Computed values

Calculations on ordered W1.5Mo0.5Ru in Amm2 (8 GPa) with DFT-PBEsol yield a cell length a of 3.835 angstrom, a b lattice parameter of 3.843 angstrom, a c of 11.90 angstrom, a density ρ of 16.08 g/cm^3, a mean nearest-neighbour distance of 2.672 angstrom and a min. Ru–1NN distance of 2.672 angstrom.
With PBE+D3(BJ), we obtain for ordered Hg0.5Zn0.5Se in R3m (remark: doubtful) a stiffness matrix element C44 of 16.01 GPa, a Poisson's ratio νH in the Hill approximation of 0.355, an isotropic aggregate VP of 3.396 km s⁻¹, an isotropic aggregate VS of 1.609 km s⁻¹ and a Debye temperature from elastic constants of 181.6 K.
With PBE0, we obtain for PbSi2N4 in I-42d a calculated electronic band gap of 2.8 eV.
With DFT-PBEsol, we obtain for MnCoB2P2 in Pm a density ρ of 5.365 g/cm^3, a mean nearest-neighbour distance of 2.014 angstrom, a cell length a of 4.085 angstrom, a b lattice parameter of 3.111 angstrom, a c of 4.867 angstrom and a β angle of the conventional unit cell of 98.95 degrees.